Simulation summary

[r2SCAN] Zn atom occupying an Cu site in amorphous Cu₅₀Ta₅₀, avg. over sites (remark: not checked against measurements; a learned potential made the glass; only 2 sites gave a value; sites were chosen for an easy hop of the host's atom): energy gained on bringing a Cu vacancy from far away to a neighbouring site = 0.07 eV, Em into a neighbouring V_Cu = 0.64 eV
[RPBE on r2SCAN geometries] Be atom occupying an Cu site in amorphous Cu₅₀Ta₅₀, avg. over sites (remark: not checked against measurements; a learned potential made the glass; only 2 sites gave a value; sites were chosen for an easy hop of the host's atom): energy gained on bringing a Cu vacancy from far away to a neighbouring site = 0.05 eV, Em into a neighbouring V_Cu = 0.66 eV